{"compound": "Be₃Ba₃As₂PH₃", "space_group": "R3", "method": "DFT-PBEsol", "bulk modulus [GPa]": 60}
{"compound": "SrCaScAgTe4", "space_group": "P2/m", "method": "DFT-PBEsol", "bulk modulus [GPa]": 48}
{"compound": "YGeS", "space_group": "P4/nmm", "method": "DFT-PBEsol", "bulk modulus [GPa]": 88}
{"compound": "BaSrIn", "space_group": "F-43m", "method": "MACE-MPA-0 (machine-learned potential)", "bulk modulus [GPa]": 12}
{"compound": "Al₂Ca₄N", "space_group": "I4₁/amd", "method": "PET-OMAD-S (machine-learned potential)", "bulk modulus [GPa]": 47}
{"compound": "B2 AlSc", "space_group": "Pm3̄m", "method": "SevenNet-0 (machine-learned potential)", "bulk modulus [GPa]": 87}
{"compound": "Sn₂Ni₂Sr₂N", "space_group": "C2/m", "method": "DFT-PBEsol", "bulk modulus [GPa]": 57}
{"compound": "ZrNbSb", "space_group": "Fmmm", "method": "DFT (r2SCAN)", "bulk modulus [GPa]": 134}
{"compound": "MoTiSi", "space_group": "Pnma", "method": "PET-OMAD-S (machine-learned potential)", "bulk modulus [GPa]": 180}
{"compound": "WIr₃ZrHf", "space_group": "R3m", "method": "MACE-MPA-0 (machine-learned potential)", "bulk modulus [GPa]": 255}
{"compound": "Pd₅V₂", "space_group": "C2/c", "method": "MEAM (force field)", "bulk modulus [GPa]": 212}
{"compound": "Bi₂SnCd", "space_group": "I4̄2d", "method": "DFT-PBEsol", "bulk modulus [GPa]": 37}
{"compound": "Ta3W5", "space_group": "Im-3m", "method": "DFT-PBEsol", "bulk modulus [GPa]": 279}
{"compound": "Sn₄AuNi", "space_group": "P2₁/c", "method": "DFT-PBEsol", "bulk modulus [GPa]": 78}
{"compound": "Fe₉Ge", "space_group": "C2/m", "method": "DFT-PBEsol", "bulk modulus [GPa]": 187}
{"compound": "AuCoS2", "space_group": "P2/c", "method": "MACE-MPA-0 (machine-learned potential)", "bulk modulus [GPa]": 96}
{"compound": "Mo₂Y₂Ge₂C", "space_group": "C2/m", "method": "MACE-MPA-0 (machine-learned potential)", "bulk modulus [GPa]": 106}
{"compound": "Al₃MnY₃Ge₂", "space_group": "P6̄2m", "method": "DFT-PBEsol", "bulk modulus [GPa]": 94}
{"compound": "In₂ZnSeS₃", "space_group": "Cm", "method": "DFT-PBEsol", "bulk modulus [GPa]": 42}
{"compound": "AgCo₃", "space_group": "P6̄m2", "method": "EAM (force field)", "bulk modulus [GPa]": 155}
{"compound": "WHfC", "space_group": "P31m", "method": "DFT-PBEsol", "bulk modulus [GPa]": 262}
{"compound": "ordered Ba₀.₅Ca₀.₅Au", "space_group": "Fm3̄m", "method": "PET-MAD-S 1.6 (machine-learned potential)", "bulk modulus [GPa]": 42}
{"compound": "Hg₂Cd₃ZnS₆", "space_group": "P1", "method": "PET-OMat-S (machine-learned potential)", "bulk modulus [GPa]": 53}
{"compound": "Ga₂CuPd₃", "space_group": "Ibam", "method": "DFT-PBEsol", "bulk modulus [GPa]": 162}
{"compound": "InNi₂La", "space_group": "P6₃/mmc", "method": "PET-OMat-S (machine-learned potential)", "bulk modulus [GPa]": 69}
{"compound": "Cu₄PtIr₃", "space_group": "C2/m", "method": "PET-OMAD-S (machine-learned potential)", "bulk modulus [GPa]": 236}
{"compound": "NiK₂Cs₂O₄", "space_group": "Cm", "method": "PET-OMat-S (machine-learned potential)", "bulk modulus [GPa]": 21}
{"compound": "NiPt₃Co₂", "space_group": "P3̄m1", "method": "PET-OMat-S (machine-learned potential)", "bulk modulus [GPa]": 204}
{"compound": "Ga₂Zn₃MgP₂N₈", "space_group": "P1", "method": "hybrid DFT (HSE06)", "bulk modulus [GPa]": 191}
{"compound": "Hf8Si", "space_group": "I4/mmm", "method": "DFT-PBEsol", "bulk modulus [GPa]": 118}
{"compound": "Rh₆Mn₆ScLaP₈", "space_group": "P6̄m2", "method": "PET-OMat-S (machine-learned potential)", "bulk modulus [GPa]": 131}
{"compound": "Mg4Ag3", "space_group": "I4/mmm", "method": "DFT-PBEsol", "bulk modulus [GPa]": 63}